First-principles data

Within DFT-PBEsol, a (010)-oriented surface of Ge₂NiPd (Pmc2₁) (d_slab = 18.0 Å) is found to have an electronic density of states near the Fermi level (within about 0.2 eV) of 0.415 states/eV per atom.

Within PBE+D3(BJ), a sheet of Bi4SeTe5 (Pm) (2 layers) is found to have a cleavage energy Ecl of 0.44 J/m².

Within DFT-PBEsol, a (101̄0)-oriented surface of wurtzite AlP (P6₃mc) (d_slab = 6.7 Å) is found to have a surface energy per unit area of 0.85 J/m².

A (112̄0)-oriented surface of Ni₂Pd (P3̄m1) (d_slab = 5.3 Å) was studied in vdW-DF-cx, where its total magnetic moment per atom equals 0.60 μ_B/atom.

Ge₂Si₂TiZr (C2) was studied in optB86b-vdW (remark: doubtful: it includes the strain energy of another functional's geometry), where its E_f equals -0.50 eV per atom.

The Cd_Al defect (next to 12 Al) in Al₂Zn (P3̄m1) (1 out of 16) was studied in PET-OMat-S (machine-learned potential), where its substitution energy E_sub equals 0.61 eV.

Within DFT-PBE, a (101)-oriented surface of InKTe₂ (I4/mcm) (d_slab = 8.5 Å) is found to have a computed energy band gap of 1.37 eV.

Within r2SCAN+D3(BJ), a two-dimensional crystal of ClY (R3̄m) (1-layer-thick film) is found to have a mean nearest-neighbour (NN) spacing of 2.768 Å, a vertical distance between the top and bottom atoms of 6.332 Å and a length of lattice vector a of 3.727 Å.

Within r2SCAN+D3(BJ)-ATM, Hg₂SeTe (P4̄m2) is found to have a mixing energy relative to HgTe and HgSe in the F4̄3m structure of 11.34 meV/atom.

A sheet of LiAgReI6 (R3) (1 layer) was studied in HSE06@PBE, where its E_vac − E_CBM equals 4.59 eV.

Within DFT (r2SCAN), the (100) surface of Ru2CuAl6 (C2/m) (16.7 Å film) is found to have a mean nearest-neighbour (NN) spacing of 2.565 Å, an extent of the slab's atomic coordinates along the surface normal of 15.42 Å and a shortest interatomic contact of 2.481 Å.

Within DFT-PBE, GeO₈Ru₂Ti (Immm) is found to have an electronic density of states near the Fermi level (within about 0.4 eV) of 0.496 states/eV per atom, a spin polarisation near the Fermi level of -3.60 %, a max. atomic spin moment ms of 0.738 μB and a mixing energy relative to TiRu₃O₈ and TiGe₃O₈ in the Immm structure of 60.96 meV/atom.